When ZnTeO4 (P2/c) (at 600 K) is calculated with DFT-r2SCAN, the median mean free path of heat-carrying phonons is 11 nm, the median group velocity of heat-carrying phonons is 3.0 km s⁻¹ and the median lifetime of heat-carrying phonons is 3.5 ps.
When NiCoGaO4 (P4122, no. 91) (T/K = 600) is calculated with r2SCAN+U, the median mean free path of heat-carrying phonons is 110 nm, the median group velocity of heat-carrying phonons is 4.0 km s⁻¹ and the median lifetime of heat-carrying phonons is 20 ps.